Simulation summary

HSE predicts that the (001) facet of monoclinic Ba₃Al₂Se₆ (barium aluminum selenide) [#15] (top layer Ba, then Se, from the bulk band edges) has an IP of 5.44 eV.
r²SCAN+U predicts that monoclinic MnSe₂O₅(001) [#15] (top layer Se, then O, from the bulk band edges) has an IP of 5.75 eV.
HSE predicts that monoclinic Ge₃As₂P(201̄) [#12] (top layer P, then 2 As, from the bulk band edges) has an IP of 4.93 eV.
r²SCAN gives the (001) facet of orthorhombic NaGaH₄ (sodium gallium hydride) [#63] (top layer H, then NaGaH₂, from the bulk band edges) an IP of 6.88 eV.